Q: What does r2SCAN with semicore states give for an O atom (bonded to 4 In at 2.12 to 2.29 Å) in amorphous In2O3 (defect-free, quenched sample 6) (remark: such values missed their lab check; a learned potential made the glass; the sign means little, as η is near 1)?
A: The C_Q (e²qQ/h) of ¹⁷O is 1.81 MHz.

Task: estimate the LAK on r2SCAN geometries result for an O atom (bonded to 4 Zn; 3.50 Å from the defect) at interstitial H (charge +1; as a hydroxyl; nearest metals Ga at 2.4 Å, Ga at 2.5 Å, Zn at 2.8 Å, In at 3.4 Å and Zn at 3.5 Å) in amorphous In-Ga-Zn-O (In:Ga:Zn = 1:3:6) (remark: such values missed their lab check; a learned potential made the glass).
Answer: C_Q (e²qQ/h) of ¹⁷O 1.21 MHz